| Crystal | Space group | Case | Functional | Remark | ⁶⁹Ga isotropic hyperfine coupling [MHz] | Dipolar hyperfine coupling T(⁶⁹Ga) (A∥ = A_iso + 2T) [MHz] |
|---|---|---|---|---|---|---|
| wurtzite GaN | P63mc | Os on Ga's site, charge +3, spin 1, about C3v symmetry, nucleus: Ga with 4 N at 1.91 to 2.09 Å, 3.24 Å from the atom with the most spin, mean of 3 alike | r²SCAN on HSE06 geometries | the isotropic part lacks core polarization; in a test radical the isotropic part was over 25% off the all-electron value | 25.9 | 4.19 |
| β-Ga2O3 | - | pair made of Ga-site Be and Ga-site Ge, charge +1, spin 1/2, on the Ga site with 4 O at a mean 1.84 Å and the Ga site with 4 O at a mean 1.84 Å, about C1 symmetry, nucleus: Ga with 4 O at 1.84 to 1.87 Å, 3.35 Å from the atom with the most spin | hybrid DFT (HSE06) | the isotropic part lacks core polarization | -3.88 | 0.40 |
| zinc-blende GaAs | - | Ga-site Cr, charge 0, spin 3/2, about C3v symmetry, nucleus: Ga with 4 As at 2.44 to 2.45 Å, 4.1 Å from the atom with the most spin, mean of 3 alike | r²SCAN on HSE06 geometries | the isotropic part lacks core polarization; in a test radical the isotropic part was over 25% off the all-electron value | 48.9 | 1.78 |
| cubic GaP | - | P-on-Ga antisite defect, charge +1, spin 1/2, about C3v symmetry, nucleus: Ga with 4 P at 2.36 to 2.37 Å, 9.86 Å from the atom with the most spin, mean of 3 alike | hybrid DFT (HSE06) | the isotropic part lacks core polarization | 16.0 | 0.72 |